First-principles data

r²SCAN+rVV10 gives the reaction N-H* + MoCl5 → N-MoCl4* + HCl at a full inhibitor layer of benzoic acid (bound by PhCOOH + NH2* → C7H5O2* + NH3; 4.3 per nm²) on a-Si₃N₄ with 4.3 NH₂/nm² and 4.3 NH/nm² (slab cell with a surface area of 1.16 nm²) (remark: not checked against measurements; its edge-sharing tetrahedra may be unusually reactive; one patch of a glass that a learned potential made; the slab has a lower form) a ΔEr for non-interacting reactants going to non-interacting products of 1.82 eV.
B2GP-PLYP-D3(BJ)//ωB97X-D3(BJ) predicts that the gas-phase dissociative ionization e⁻ + TiCpH2 → TiH2⁺ (rearranged) + Cp + 2 e⁻ (remark: not checked against measurements) has a thermochemical threshold Eth(0 K) of 11.05 eV.
rev-vdW-DF2 gives cyclo[CH₂CHCHCHCHCH](ads) on Mo(110) a net QTAIM charge on the adsorbate of -1.02 e, a work function shift on adsorption at 1 adsorbate per 1.12 nm² of -0.83 eV and a wavenumber of the stiffest harmonic adsorbate mode of 3075 cm-1.
DD-r²SCAN predicts that a vacancy–La defect pair (V_O–La_Hf) in monoclinic hafnia (P2₁/c) (O site, CN = 3 (Hf), d_avg = 2.08 Å, M = 0 μB (q = +1), 1 μB (q = 0)) (remark: such barriers missed their lab check, and real ones can be far lower) has a classical thermal barrier for electron capture from the 1D configuration-coordinate model, starting charge state +1 of 0.18 eV and an Eb (Marcus), electron capture, q = +1 of 0.16 eV.
rev-vdW-DF2//r²SCAN+rVV10 gives the reaction Hf(NMe2)4 → C8H23HfN4* + H* (by C-H scission, on the surface's metal atoms; Hf(NMe2)4 = tetrakis(dimethylamido)hafnium) at a full inhibitor layer of aniline (bound by aniline → C6H6N* + ½ H2; 4.5 per nm²) on bare (100) face of TiN (slab cell with a surface area of 1.78 nm²) (remark: not checked against measurements; from a constrained structure, not a true saddle) a TS energy relative to separated reactants of 3.01 eV and a ΔETS, inhibited minus uninhibited surface, each at its best site of 4.52 eV.
ωB97M(2) with measured sublimation enthalpies and rev-vdW-DF2's formation energy of the solid gives the reaction 2 NiCp2(g) + 3 SiH2Cl2(g) → Ni2Si(s) + 4 CpH(g) + 2 SiCl2(g) + 2 HCl(g) (remark: the same calculation in ωB97M-V missed its lab check) a reaction enthalpy ΔH at T = 298 K of 3.17 eV.
ωB97M-V//ωB97X-D3(BJ) gives the gas-phase dissociation i-Si4H10⁻ → SiH(SiH3)2 + SiH3⁻ (remark: not checked against measurements) a dissociation energy D_0 of 1.78 eV.
RPBE-D3//r²SCAN+rVV10 predicts that RuCp2 adsorbed on bare β-Ga2O3(010) (adsorbed without dissociation, 0.73/nm²) (remark: not checked against measurements; the surface is metastable, as it has a lower form) has a ΔE_ads (negative means binding) of -0.95 eV.
harmonic transition-state theory on RPBE//rev-vdW-DF2 predicts that Al(C₂H₅)F₂* → Al(C₂H₅)F* + F* on Al/Ir-terminated IrAl(110) has a log10 of the rate constant of the forward reaction in s⁻¹ at 200 °C of 6.3, a log10 of the rate constant of the forward reaction in s⁻¹ at 300 °C of 7.5, a log10 of the rate constant of the forward reaction in s⁻¹ at 400 °C of 8.4, a log10 of the reverse reaction rate per site in s⁻¹ at unit coverages and 300 °C of 11.9 and a reactive sticking coefficient at 300 °C (log10) of -0.3.
harmonic transition-state theory on optB88-vdW//rev-vdW-DF2 predicts that the decomposition of the OH adsorbate to H and O adatoms on ruthenium (101̄5) (remark: the same calculation in rev-vdW-DF2 missed its lab check on barriers) has a log10 of the rate constant of the forward reaction in s⁻¹ at 200 °C of 4.7, a log10 of the rate constant of the forward reaction in s⁻¹ at 300 °C of 6.1, a log10 of the rate constant of the forward reaction in s⁻¹ at 400 °C of 7.2 and a log10 of the reverse reaction rate per site in s⁻¹ at unit coverages and 300 °C of 2.2.
r²SCAN+rVV10//rev-vdW-DF2 gives surface-bound COH on silicon-terminated Mo₅Si₃(110) (remark: the same calculation in rev-vdW-DF2 missed its lab check) a formation energy taking CH₄(g), H₂O(g) and H₂(g) as reference states of 1.58 eV.
HSE06 on r²SCAN geometries predicts that an O atom (bonded to 1 In and 3 Zn; 3.36 Å from the defect) at an O vacancy holding one H (charge -1; as H on metal; the missing O was bonded to 4 Zn; nearest metals Zn at 1.8 Å, Zn at 1.9 Å, Zn at 2.2 Å, Zn at 2.8 Å and Zn at 3.4 Å) in amorphous InZnO_x (In/Zn = 1/5) (remark: such values missed their lab check; a learned potential made the glass; it may ionize in a larger cell; metals trap two of the electrons, and in HSE06 such forms are almost never as stable as charge +1) has a ¹⁷O quadrupole coupling constant (C_Q) of 2.79 MHz.